When the insertion Ti(CH₃)Cl₃(g) + SiH₂(g) → Ti(SiH₂CH₃)Cl₃(g) is calculated with transition-state theory with Eckart tunneling on PW6B95-D3(BJ)//ωB97X-D3(BJ) (remark: the same calculation in ωB97M-V missed its lab check on rates; overstated, as the saddle lies below the reactants; may be far slower at low pressure), the log10(k∞/cm³ molecule⁻¹ s⁻¹) at 100 °C is -12.3, the log10(k∞/cm³ molecule⁻¹ s⁻¹) at 200 °C is -12.5, the log10(k∞/cm³ molecule⁻¹ s⁻¹) at 300 °C is -12.6 and the log10(k∞/cm³ molecule⁻¹ s⁻¹) at 400 °C is -12.6.
When 4H-SiC (P63mc) with N on 2.78% of the C sites (1.3×10²¹ cm⁻³) (periodic array of neutral dopants, site beside 4 Si (hexagonal), at the undoped r2SCAN lattice, site symmetry 3m, no spin-orbit coupling) is calculated with r2SCAN meta-GGA (remark: not checked against measurements; another form is close in energy, and other methods may prefer it), the doped-to-undoped band velocity ratio at the Fermi surface, corrected for supercell band folding is 0.96, the spectral weight retained by the unfolded band at EF is 93 %, the N character of the band at the Fermi surface is 2.4 % and the wavefunction weight of the undoped band on the replaced atom at kF is 0.7 %.
We ran ωB97M-V/C-PCM//B3LYP-D4 on Si–O scission (cluster: Si(CH₃)₂(OH)-OSiH₃, model for: low-k OSG, etchant: aq. OH⁻) (3 additional explicit water molecules, 1 M etchant, associative mechanism) (remark: this method missed its lab check; the change with temperature is unreliable) and found that its per-bond log10 TST rate (rate in s⁻¹) for 1 M etchant at T = 80 °C is 2.8.
When the aqueous cleavage of the Si-O bond of SiF3-OSiH3 (a cluster model of SiO2) by water (helped by H2PO4⁻) (3 further explicit waters, etchant at 1 mol/L, associative path) is calculated with ωB97M-V/SMD//B3LYP-D4 (remark: this method missed its lab check), the electronic complexation energy (reactant complex minus separated reactants) is -26.6 kJ mol⁻¹, the electronic energy of the first transition state (Si-O bond formation) relative to the separated reactants is -24.1 kJ mol⁻¹, the electronic energy of INT1 (adduct) relative to the isolated reactants is -48.5 kJ mol⁻¹, the electronic energy of the second transition state (2 hydrogen transfers) with respect to the isolated reactants is -46.0 kJ mol⁻¹, the ΔEel(separated reactants → adduct IM2) is -75.6 kJ mol⁻¹ and the relative electronic energy of TS3 (H transfer, separated reactants set to zero) is -34.7 kJ mol⁻¹.
When the reaction Ru(dmbd)(CO)3 → Ru(dmbd)(CO)2* + CO (Ru(dmbd)(CO)3 = tricarbonyl(2,3-dimethylbutadiene)ruthenium) at a full inhibitor layer of acetic acid (bound by AcOH + OH* → C2H3O2* + H2O; 3.4 per nm²), less one molecule per cell, on amorphous SiO₂ with 4.1 OH/nm² (lateral cell area 1.45 nm², under 10 Pa of gas) is calculated with transition-state theory on optB88-vdW//r2SCAN+rVV10 (remark: not checked against measurements; one patch of a glass that a learned potential made; the slab has a lower form; with estimated vibrations), the lg(r_net / s⁻¹) per site, competing pathways excluded, T = 150 °C is -11.8, the lg(r_net / s⁻¹) per site, competing pathways excluded, T = 250 °C is -9.8 and the lg(r_net / s⁻¹) per site, competing pathways excluded, T = 350 °C is -8.5.
We ran r2SCAN+rVV10 + spin-orbit coupling on a vacancy of Pt beside a vacancy of Se in free-standing monolayer 1T-PtSe2 (remark: such values missed their lab check) and found that its ε(1+/0) − Ev is 0.03 eV, its Ec − ε(1+/0) is 1.36 eV, its vacuum-referenced (+1/0) charge transition level is -5.72 eV, its ε(0/1−) − Ev is 1.11 eV, its Ec − ε(0/1−) is 0.28 eV and its vacuum-referenced (0/-1) charge transition level is -4.64 eV.
We ran optB88-vdW//rev-vdW-DF2 on the dissociation step CH₂NH₂(ad) → CH₂(ad) + NH₂(ad) on β-Mo₂N(001) with mixed Mo/N termination (remark: not checked against measurements; the program warned about an electronic state) and found that its ΔrE for separately adsorbed species is -0.49 eV.
When the reaction of adsorbed Si₃H₈ with adsorbed I to form adsorbed SiH₃SiH₂SiH₂ and adsorbed HI on the Si-terminated (101̄2) facet of TaSi₂ is calculated with harmonic transition-state theory on optB88-vdW//rev-vdW-DF2 (remark: the same calculation in rev-vdW-DF2 missed its lab check on barriers; the surface itself rearranges; only an estimate, as no saddle converged), the log10 of the site-normalized forward rate constant in s⁻¹ at unit coverages, 200 °C is 0.2, the log10 of the site-normalized forward rate constant in s⁻¹ at unit coverages, 300 °C is 2.2 and the log10 of the site-normalized forward rate constant in s⁻¹ at unit coverages, 400 °C is 3.7.
When the (10-12) twin boundary in WC-type WC is calculated with LAK + Landauer transport (remark: the same calculation in r2SCAN missed its lab check on pure metals' clean boundaries), the specific resistance is 4.56 fΩ m², the mean probability of electron backscattering at the interface is 48.3 % and the Landauer conductance divided by cross-sectional area is 0.1060 ×10¹⁵ S/m².
When the gas-phase electron-impact dissociative ionization IrCl₃Br + e⁻ → Br⁺ + IrCl₃ + 2e⁻ is calculated with ωB97M-V//ωB97X-D3(BJ) (remark: not checked against measurements; includes a large, rough spin-orbit shift; a ground state's spin is unsure), the thermochemical onset at 0 K is 13.23 eV.
When Ti6 cluster on freestanding monolayer MoS₂ with one in 16 top S atoms missing (lowest-energy geometry found, no chemical reaction with the support) is calculated with HSE06+D3(BJ)//r2SCAN+rVV10 (remark: the same calculation in r2SCAN+rVV10 missed its lab check; rests on an intact structure that is metastable against reacting with the surface; the flat form isn't level), the binding energy per atom relative to free atoms (positive = bound) is 3.76 eV.
We ran r2SCAN meta-GGA on cubic TiSrO₃ [Pm3̄m, #221] (cubic perovskite structure, in tension along [111], other stresses relaxed) (remark: not checked against measurements; in r2SCAN the structure is unstable, or nearly so, even before it's strained; another distortion may set in much earlier; run without spin, though a magnetic state lies lower at the highest stress; earlier instabilities weren't tested) and found that its nominal tensile strain at the stress maximum is 45 %.
We ran r2SCAN on HSE06 geometries on a W interstitial (Wᵢ) in m-HfO₂ (charge -1, spin 1/2, about C1 symmetry, nucleus: W with 5 O at 2.11 to 2.28 Å and 2 Hf at 2.55 to 2.58 Å, part of the defect and with the most spin) and found that its spin-up minus spin-down electron count in the atom's Voronoi cell is 0.679 electrons.
We ran r2SCAN+rVV10//rev-vdW-DF2 on the reaction Hf(N(CH3)2)2(NH)* + H* → Hf(N(CH3)2)(NH)* + HN(CH3)2* on Hf/N-terminated HfN(100) (remark: the same calculation in rev-vdW-DF2 missed its lab check; the program warned about an electronic state; the saddle is only one stage's, and another may be higher; DFT didn't follow the whole path) and found that its energy barrier measured from the isolated adsorbed reactants is 2.93 eV.
We ran r2SCAN ΔSCF on r2SCAN+rVV10 geometries on a C atom (bonded to 2 H and 2 C; one of 2 alike) of intact adsorbed (benzene)(1,3-cyclohexadiene)ruthenium on bare RuAl(110) (coverage 1.00 per nm²) (remark: not checked against measurements; partly dissociated, with a bond stretched by over 18%; at best metastable, as a reacted form is lower) and found that its initial-state part of the C 1s shift (relative to C bonded to 2 H and 2 C in gaseous Ru(C6H6)(chd), after adding the adsorbate-free surface's work function) is 2.01 eV.
We ran r2SCAN + Landauer transport on B substituting for Si at the (110) twin boundary in MnP-type NiSi (2.94 solute atoms per nm²) (remark: this method missed its lab check on pure metals' clean boundaries; may not be converged) and found that its added area-specific resistance vs. the undoped boundary is 0.1 fΩ m², its specific resistance is 1.27 fΩ m², its mean probability of electron backscattering at the interface is 43.4 % and its Landauer conductance divided by cross-sectional area is 0.3424 ×10¹⁵ S/m².